formula & symmetry & case & theory & remark & result \\
\hline
amorphous indium-gallium oxide (1:5 In:Ga) & - & metal with a share of the trapped electrons at interstitial H (charge -1; with two electrons trapped on metals) & HSE06 ΔSCF on r2SCAN geometries & not checked against measurements; a learned potential made the glass; some sites include a lasting rearrangement of the glass; most sites are probably less stable than at charge +1 & 1σ of the Ga 2p CLS (N = 5 sites with Ga as that atom) 0.15 eV; 1σ of the In 3d CLS (N = 8 sites with In as that atom) 0.17 eV \\
gaseous RhCl(CO)2 & - & name: dicarbonylchlororhodium & ωB97M-V without VV10//ωB97X-D3(BJ) & not checked against measurements & mean static electronic polarizability ⟨α⟩ 11.7 Å3 \\
monoclinic HfO$_{2}$ & - & H$_{\mathrm{i}}$, charge 0, spin 1/2, about C1 symmetry, nucleus: H with 1 O at 1.80 Å and 2 Hf at 2.13 to 2.50 Å, part of the defect and with the most spin & r2SCAN on HSE06 geometries & this charge is never the stable one & isotropic ¹H HFCC a$_{iso}$ 1141 MHz; T(¹H) (A∥ = A$_{iso}$ + 2T) 6.35 MHz; net spin within the atom's Voronoi cell 0.595 electrons \\
InGaZnO$_{4}$ in the amorphous phase & - & O atom (bonded to 1 Ga and 2 Zn; to 1 In, 1 Ga and 2 Zn without the defect; 3.24 Å from the defect) at an O vacancy holding two H (charge +2; as one H on metal and a hydroxyl; the missing O was bonded to 3 In and 1 Zn; nearest metals In at 1.8 Å, Zn at 2.0 Å, In at 2.4 Å, In at 2.6 Å and Ga at 3.5 Å) & HSE06 on r2SCAN geometries & such values missed their lab check; a learned potential made the glass; includes a lasting rearrangement of the glass & ¹⁷O quadrupole coupling C_Q (eQV_zz/h) 4.00 MHz \\
cubic zinc-blende AlN with Si substituted on 18.8% of the cation sites and 6.25% of the cation sites left vacant for charge compensation & - & no applied stress, one SQS realization with cell contents Al$_{36}$Si$_{9}$N$_{48}$ & HSE06 on r2SCAN+rVV10 geometries & this method missed its lab check & calculated band gap (counting any defect levels) 3.2 eV \\
InSb-I & - & C$_{\mathrm{i}}$ & HSE06 & this charge state isn't settled & nearest-neighbor C-Sb distance (charge state +1) 2.10 Å \\
zinc blende GaAs & F$\bar{4}$3m, #216 & v$_{\mathrm{Ga}}$, charge -1, spin 1, about C3v symmetry, nucleus: Ga with 4 As at 2.43 to 2.48 Å, 4.58 Å from the atom with the most spin, mean of 3 alike & r2SCAN on HSE06 geometries & probably depends on the cell's size; the isotropic part lacks core polarization; in a test radical the isotropic part was over 25% off the all-electron value & gallium-69 contact hyperfine constant 5.82 MHz; Ga-69 dipolar hyperfine constant A$_{dip}$ (A∥ = A$_{iso}$ + 2A_dip) 1.42 MHz \\
CoAl & Pm$\bar{3}$m, #221 & isolated [100] wire in vacuum, 0.45 nm in diameter,, 4 atoms/cell, cell formula Al$_{2}$Co$_{2}$ & PBEsol & - & average relaxation-induced bond strain with respect to the ideal as-cut geometry -2.8 %; maximum internuclear distance across the wire 2.7 Å \\
the gas-phase dissociation CuCl(C2Me2) → CuCl + MeC≡CMe & - & C2Me2: 2-butyne & B2GP-PLYP-D3(BJ)//ωB97X-D3(BJ) & not checked against measurements & BDE(0 K) 1.88 eV \\
a-Si$_{3}$N$_{4}$ slab terminated by NH$_{2}$ (4.3 nm⁻²) and NH (4.3 nm⁻²) & - & reaction [C5HF6O2]* + Ru(tmm)(CO)3 → [C5HF6O2]Ru(tmm)(CO)2* + CO (Ru(tmm)(CO)3 = tricarbonyl(trimethylenemethane)ruthenium) at a full inhibitor layer of hexafluoroacetylacetone (enol) (bound by Hhfac + NH2* → C5HO2F6* + NH3; 1.7 per nm²), surface cell area 1.16 nm² & r2SCAN+rVV10 & one patch of a glass that a learned potential made; the slab has a lower form & Bader net atomic charge of the reacting O at the saddle point -1.16 e; Bader net atomic charge of the reacting Ru at the saddle point 0.86 e; Bader net atomic charge of the reacting C at the saddle point 1.18 e \\
gaseous MgI⁻ & - & anion of: magnesium monoiodide & ωB97M-V//ωB97X-D3(BJ) & - & spin multiplicity of the ground state 1 \\
amorphous In-Ga-Zn-O (In:Ga:Zn = 1:1:4) & - & O vacancy (charge +1; the missing O was bonded to 1 In, 1 Ga and 1 Zn; nearest metals In at 1.9 Å, Zn at 2.2 Å, Ga at 2.8 Å, Zn at 3.1 Å and Zn at 3.3 Å) & HSE06 on r2SCAN geometries & not checked against measurements; a learned potential made the glass; it may ionize in a larger cell; this form is never the stable one in HSE06 & second-moment width √M$_{2}$ of the full In, Ga and H ESR hyperfine envelope 461.4 mT; overall ESR hyperfine broadening from In, Ga and H nuclei (standard deviation σ, single dominant nucleus excluded) 17.3 mT; spin-density participation ratio normalised to a cell of about 160 atoms 0.043 \\
bare Ru(0001) & - & HfCl4 adsorbed on a full inhibitor layer of 1,3-dimethylimidazol-2-ylidene (bound by IMe → C5H7N2* + ½ H2; 3.8 per nm²), 1.57 nm² cell, gas at 10 Pa & transition-state theory on optB88-vdW//r2SCAN+rVV10 & not checked against measurements; with estimated vibrations & common logarithm of the fraction of sites occupied by the intact molecule at equilibrium at 250 °C, disregarding reactions -7.4 \\
hexagonal MoTe$_{2}$ & - & Sb$_{\mathrm{Mo}}$ & r2SCAN+rVV10 with HSE06 band edges & a charge may not be stable; this method missed its lab check & lowest stable charge state q -2 e \\
Ni–Pt pair (neutral atoms, isolated) & - & lowest electronic state found, positive when Pt carries the partial positive charge & scalar-relativistic r2SCAN & - & permanent dipole moment (PDM) at R = 1.4 Å 0.15 D; permanent dipole moment (PDM) at R = 1.5 Å -0.40 D; permanent dipole moment (PDM) at R = 1.6 Å -0.82 D; permanent dipole moment (PDM) at R = 1.8 Å -1.70 D; permanent dipole moment (PDM) at R = 2 Å -2.05 D \\
clean Cu(111) surface & - & tricarbonyl(trimethylenemethane)ruthenium adsorbed on a full inhibitor layer of 1-hexyne (bound by BuCCH → C6H9* + ½ H2; 6.1 per nm²), surface cell area 1.48 nm² & r2SCAN+rVV10 & - & d(O_mol···H_inh), shortest 2.71 Å; height of the precursor's Ru relative to the undisturbed layer's topmost non-H atom 4.0 Å; net Bader charge of the adsorbed molecule -0.01 e \\